Computed values

According to r2SCAN+rVV10, the reaction HfCl4 → HfCl3* + Cl* at a full inhibitor layer of pivalic acid (bound by tBuCOOH → C5H9O2* + ½ H2; 3.8 per nm²) on bare Ru(0001) surface (surface cell area 1.57 nm²) (remark: not checked against measurements) has a reaction energy to the adsorbed products, relative to the separated reactants of -1.82 eV.
At the DFT-PBEsol level, interstitial Si (Si_{i}) diffusion in cubic gallium monophosphide (path: the lowest for long-range travel, charge +2) (remark: a rival form or path lies close; not checked against measurements) shows an activation volume for migration (positive when the barrier increases with pressure) of -1.0 Å³, a strain derivative of the migration barrier for biaxial strain in the (001) plane (tensile positive), minimum over orientations of -9 meV/%, a maximum ∂Em/∂ε_biax over orientations, (001) plane, tensile strain positive of 36 meV/%, a minimum strain derivative of the migration barrier over orientations, uniaxial stress along [110] (tensile strain positive) of -83 meV/% and a (∂Em/∂ε)_max over orientations, uniaxial stress along [110], tension positive of 74 meV/%.
At the ωB97M-V/C-PCM//B3LYP-D4 level, the aqueous cleavage of the Si-Si bond of Si(OH)3-SiH3 (a cluster model of silicon) by OH⁻ with N(CH3)4⁺ (3 further explicit waters, etchant at 1 mol/L, its parts already together, associative path) (remark: this method missed its lab check) shows a ΔGRC relative to isolated reactants (T = 25 °C) of -36.3 kJ mol⁻¹, a G_rel of the 1st TS (forming Si–O bond, 25 °C, zero at separated reactants) of 17.8 kJ mol⁻¹, a Gibbs free energy of the first intermediate (adduct) relative to the separated reactants at 25 °C of -4.2 kJ mol⁻¹, a Gibbs free energy of TS2 (Si–Si bond cleavage) relative to the separated reactants at 25 °C of -4.4 kJ mol⁻¹, a ΔG(separated reactants → Int2) at 25 °C, with the bond cleaved and a new substituent on the central atom of -46.8 kJ mol⁻¹ and a Gibbs free energy of TS3 (H transfer) relative to the separated reactants at 25 °C of -40.0 kJ mol⁻¹.
According to HSE06 on r2SCAN geometries, an H atom (of a hydroxyl; nearest O at 0.970 and 2.25 Å; its O has Zn at 1.98 Å (which has 4 O), In at 2.13 Å (5 O)) at an O vacancy holding two H (charge +2; as one H on metal and a hydroxyl; the missing O was bonded to 1 Ga and 3 Zn; nearest metals Ga at 1.8 Å, Zn at 2.1 Å, Zn at 2.3 Å, Zn at 2.8 Å and Zn at 3.3 Å) in amorphous indium gallium zinc oxide with an atomic ratio of In:Ga:Zn = 1:3:6 (remark: such values missed their lab check, which had only other elements; a learned potential made the glass; the structure isn't a minimum in HSE06) has a ²H quadrupole coupling constant C_Q of 0.286 MHz and an EFG tensor asymmetry of 0.09.
According to PW6B95-D3(BJ)//ωB97X-D3(BJ), the pre-reaction complex of the gas-phase ligand exchange MoOCl3 + AlI3 → MoOCl2I + AlClI2 (doublet state) (remark: not checked against measurements) has a H_rel (298 K, separated reactants as zero) of -106.5 kJ mol⁻¹.
According to DFT-PBEsol, N at the Cu(111)/TiN(111) coincidence interface with Ti-terminated TiN (solute coverage 1 atom per 0.66 nm², 4:3 coincidence cell, 30° rotation, TiN strained -2.4% and -2.4%) (remark: the same calculation in r2SCAN missed its lab check; an idealized interface, with no sites tried inside the TiN; the conductor would break within itself first) has a change in ideal work of separation per segregant atom, Rice-Wang thermodynamic model, segregant on the TiN fracture surface (negative if embrittling) of -1.47 eV.
According to transition-state theory on optB88-vdW//r2SCAN+rVV10 (no better than guessing on published processes), the initial uptake of (2,4-dimethylpentadienyl)(ethylcyclopentadienyl)ruthenium after the inhibitor 3-hexyne (100 Pa; a layer with a one-molecule gap in each cell wherever it stays) on clean Ru(0001) compared with amorphous SiO2 with an OH density of 4.1 nm⁻² (gas-phase precursor at a pressure of 10 Pa) (remark: r2SCAN+rVV10 missed its lab check on sticking probabilities; first steps on ideal surfaces, not a film's selectivity; one patch of a glass that a learned potential made; the limits are for a further step that takes 1 s or no time; the slab has a lower form; this approach missed its lab check on selectivity; uptake on Ru(0001) is rough; uptake on SiO2 is rough) has a lower bound on the base-10 logarithm of the uptake rate on Ru(0001) relative to SiO2 at 150 °C of -13.0 and an upper estimate of log10 of the uptake rate on Ru(0001) relative to SiO2 at 150 °C of -8.8.
According to PBEsol (partly with r2SCAN force constants) + T-matrix and Boltzmann transport, substitutional Pd in cubic diamond (carbon) (q = +1, 1 unpaired spin, defect density 1e20 cm⁻³, without phonon-carrier scattering) (remark: the same calculation in r2SCAN missed its lab check on dopants that give free carriers; leaves out scattering by the defect's spin or reorientation; rough, as its spin state depends on the k-points) has a mean phonon relaxation rate due to defect scattering at 4 THz of 960 ns⁻¹, a mean phonon relaxation rate due to defect scattering at 6 THz of 360 ns⁻¹, a mean phonon relaxation rate due to defect scattering at 8 THz of 57 ns⁻¹, a mean phonon relaxation rate due to defect scattering at 12 THz of 130 ns⁻¹, a mean phonon relaxation rate due to defect scattering at 16 THz of 150 ns⁻¹ and a mean phonon relaxation rate due to defect scattering at 24 THz of 120 ns⁻¹.